RbNbCl6, two-dimensional (2D) nanosheet by PBEsol -> electron effective mass 1.13 m0
Ge11Si in P3m1 by r2SCAN -> enthalpy of formation 0.0 eV/atom
K2SiO3 in C2/c by PBE -> calculated density 2.275 g/cm³, nearest-neighbor distance averaged over all atoms 1.990 angstrom, lattice constant a 5.977 angstrom, lattice parameter b 11.03 angstrom, c-axis lattice parameter 7.088 angstrom, conventional unit-cell parameter β 105.5 degrees [lab value: K2SiO3 (orthorhombic): density = 2.417 g/cm³]
ZrPt7Si8 in Pm by r2SCAN -> near-Fermi-level density of states (DOS, window half-width ≈ 0.4 eV) 0.323 states/eV per atom
ZrTiV4Si12 in P2 by vdW-DF-cx -> near-Fermi-level density of states (DOS, window half-width ≈ 0.4 eV) 0.361 states/eV per atom
Ba4PbO5 in I4/mmm by WC -> enthalpy of formation -2.5 eV/atom
Mg4GeSiO8 in P3m1, uniaxial strain ε = +1.6% along [0001] by PBEsol -> volume per atom 11 Å³ per atom
InSbS3 in C2/m by PBEsol+D3(BJ) -> computed E_gap 0.0 eV
33R-SiC, uniaxial strain ε = -1.5% along [11-20] by PBEsol -> electron effective mass 0.48 m0 [lab value: unstrained SiC (phase not stated): electron mass = 0.6 m_e]
ZrS2 in P42/nmc by vdW-DF-cx -> volume per atom 20 Å³ per atom
CoAl2 in I4/mmm by SevenNet-0 (machine-learned potential) -> elastic-constant Debye temperature T_D 432.5 K
TiAlN2 in P4/mmm by PET-OMat-S (machine-learned potential) -> bulk elastic modulus 222 GPa
FeCoP in Pnma by PBE -> enthalpy of formation -0.6 eV/atom
HfZrC2O8 in I-4m2 by SevenNet-0 (machine-learned potential) -> enthalpy of formation -2.3 eV/atom
Na6ZnSn2 in C2/m, (010) in-plane biaxial strain of +3.6% by PBEsol -> near-Fermi-level density of states (DOS, window half-width ≈ 0.2 eV) 0.144 states/eV per atom, strain-induced change in total energy 7.671 meV atom⁻¹, mean biaxial stress (tension positive) 1.244 GPa
HfMoN2 in P-6m2 by PET-MAD-S 1.6 (machine-learned potential) -> shear modulus (VRH average) 156.0 GPa, VRH-averaged elastic modulus E 383.8 GPa, elastic modulus C11 451.4 GPa, elastic modulus C12 174.0 GPa, elastic modulus C13 93.90 GPa, elastic modulus C33 509.3 GPa